Within HSE06 on r²SCAN geometries, a Ga atom (neighbours O at 1.87, 1.87, 1.89, 2.00 and 2.26 Å; nearest metal Ga at 3.09 Å; 4.48 Å from the defect) at an O vacancy with one H 2.3 Å away (charge 0; as H on metal; the missing O was bonded to 1 In and 2 Ga; the metals nearest to the vacant site are Ga at 1.7 Å, Ga at 2.0 Å, In at 2.2 Å, Zn at 3.1 Å and Ga at 3.2 Å) in amorphous In-Ga-Zn oxide (In:Ga:Zn = 1:4:1) (remark: a learned potential made the glass; this form is never the stable one in HSE06) is found to have a local s spin magnetization inside the PAW sphere of 0.004 electrons, a l = 1 projected spin population in the atom's PAW augmentation sphere of 0.003 electrons and a local d spin magnetization in the PAW sphere of 0.001 electrons.

An In atom (neighbours O at 2.12, 2.14, 2.16, 2.17 and 2.32 Å; nearest metal Zn at 3.07 Å; 5.14 Å from the defect) at an O vacancy with one H 2.6 Å away (charge 0; as H on metal; the missing O was bonded to 4 In; the metals nearest to the vacant site are In at 2.1 Å, In at 2.2 Å, In at 2.6 Å, In at 2.7 Å and Ga at 3.6 Å) in underdense amorphous InGaZnO4 of density 5.53 g/cm³ was studied in HSE06 on r²SCAN geometries (remark: a learned potential made the glass; this form is never the stable one in HSE06), where its local s spin magnetization inside the PAW sphere equals 0.001 electrons, its l = 1 projected spin population in the atom's PAW augmentation sphere equals 0.000 electrons and its local d spin magnetization in the PAW sphere equals 0.000 electrons.

A Ga atom (neighbours O at 1.84, 1.84, 1.84 and 1.92 Å; nearest metal Ga at 3.03 Å; 4.82 Å from the defect) at an O vacancy (charge +1; the missing O was bonded to 2 Ga and 1 Zn; nearest metals Ga at 1.7 Å, Ga at 1.8 Å, Zn at 2.1 Å, Zn at 3.1 Å and Ga at 3.3 Å) in amorphous Ga-Zn oxide (Ga:Zn = 2:1) was studied in LAK on r²SCAN geometries (remark: a learned potential made the glass; this form is never the stable one in HSE06), where its local s spin magnetization inside the PAW sphere equals 0.004 electrons, its l = 1 projected spin population in the atom's PAW augmentation sphere equals 0.002 electrons and its local d spin magnetization in the PAW sphere equals 0.001 electrons.

An O atom (neighbours Ga at 1.79 Å (which has 4 O), In at 2.06 Å (4 O), In at 2.19 Å (6 O); 2.96 Å from the defect) at an O vacancy (charge +1; the missing O was bonded to 1 In and 2 Ga; nearest metals Ga at 2.0 Å, In at 2.0 Å, Ga at 2.5 Å, Ga at 3.0 Å and Ga at 3.4 Å) in a-In-Ga-O (cation ratio In:Ga = 1:2) was studied in LAK on r²SCAN geometries (remark: a learned potential made the glass; this form is never the stable one in HSE06), where its local s spin magnetization inside the PAW sphere equals 0.007 electrons and its l = 1 projected spin population in the atom's PAW augmentation sphere equals 0.052 electrons.

Within r2SCAN, an O atom (neighbours In at 2.11 Å (which has 5 O), Zn at 2.13 Å (5 O), In at 2.16 Å (5 O), In at 2.23 Å (6 O); 3.18 Å from the defect) at an O vacancy holding one H (charge 0; as H on metal; the missing O was bonded to 1 In, 2 Ga and 1 Zn; nearest metals Ga at 1.8 Å, In at 1.9 Å, Zn at 2.6 Å, Ga at 2.6 Å and In at 3.6 Å) in amorphous 1:2:1 indium-gallium-zinc oxide (remark: a learned potential made the glass; this form is never the stable one in HSE06) is found to have a local s spin magnetization inside the PAW sphere of 0.003 electrons and a l = 1 projected spin population in the atom's PAW augmentation sphere of 0.051 electrons.

Within HSE06 on r²SCAN geometries, an H atom (neighbours In at 1.80 Å (which has 5 O); nearest O at 2.41 and 2.67 Å) at an O vacancy with one H 4.0 Å away (charge 0; as H on metal; the missing O was bonded to 2 In and 2 Zn; the metals nearest to the vacant site are Ga at 1.8 Å, In at 2.0 Å, Zn at 2.1 Å, Zn at 2.8 Å and Zn at 3.3 Å) in amorphous In-Ga-Zn oxide (In:Ga:Zn = 1:1:2) (remark: a learned potential made the glass; this form is never the stable one in HSE06) is found to have a local s spin magnetization inside the PAW sphere of 0.003 electrons.

Within LAK on r²SCAN geometries, a Ga atom (neighbours O at 1.82, 1.83, 1.87 and 1.88 Å; nearest metal Ga at 2.99 Å; 4.13 Å from the defect) at an O vacancy with one H 3.0 Å away (charge 0; as H on metal; the missing O was bonded to 3 Ga; the metals nearest to the vacant site are Ga at 1.2 Å, Ga at 1.8 Å, Ga at 2.5 Å, Ga at 3.1 Å and Ga at 3.2 Å) in amorphous Ga2O3 (remark: a learned potential made the glass; this form is never the stable one in HSE06) is found to have a local s spin magnetization inside the PAW sphere of 0.002 electrons, a l = 1 projected spin population in the atom's PAW augmentation sphere of 0.002 electrons and a local d spin magnetization in the PAW sphere of 0.001 electrons.

Within LAK on r²SCAN geometries, a Zn atom (neighbours O at 1.92, 1.99, 2.05 and 2.45 Å; H at 1.72 Å; nearest metal Ga at 2.99 Å; 1.72 Å from the defect) at an O vacancy holding one H (charge 0; as H on metal; the missing O was bonded to 2 In, 1 Ga and 1 Zn; nearest metals In at 2.0 Å, Zn at 2.2 Å, Ga at 2.4 Å, In at 2.9 Å and Ga at 3.5 Å) in amorphous 2:3:1 indium-gallium-zinc oxide (remark: a learned potential made the glass; it may ionize in a larger cell; this form is never the stable one in HSE06) is found to have a local s spin magnetization inside the PAW sphere of 0.003 electrons, a l = 1 projected spin population in the atom's PAW augmentation sphere of 0.005 electrons and a local d spin magnetization in the PAW sphere of 0.006 electrons.

Within LAK on r²SCAN geometries, an In atom (neighbours O at 2.04, 2.06, 2.20, 2.25, 2.43 and 2.45 Å; nearest metal Zn at 2.94 Å; 5.48 Å from the defect) at an O vacancy with one H 4.0 Å away (charge 0; as H on metal; the missing O was bonded to 3 In and 1 Ga; the metals nearest to the vacant site are In at 1.8 Å, In at 1.9 Å, In at 2.5 Å, In at 3.3 Å and In at 3.4 Å) in amorphous In-Ga-Zn oxide (In:Ga:Zn = 4:1:1) (remark: a learned potential made the glass; it may ionize in a larger cell; this form is never the stable one in HSE06) is found to have a local s spin magnetization inside the PAW sphere of 0.002 electrons, a l = 1 projected spin population in the atom's PAW augmentation sphere of 0.001 electrons and a local d spin magnetization in the PAW sphere of 0.001 electrons.